Calculated properties

Compound	Symmetry	Functional	Density of electronic states g(E) within roughly 0.2 eV on either side of the Fermi level [states/eV per atom]	Hill-averaged shear modulus GH [GPa]	Hill-averaged Young's modulus [GPa]	Poisson's ratio (Voigt–Reuss–Hill average)	Longitudinal sound velocity vl (polycrystalline) [km s⁻¹]	vt (polycrystal) [km s⁻¹]
Sc2Co2Al	Immm, orthorhombic	PBEsol	0.806	41.82	112.9	0.349	5.966	2.870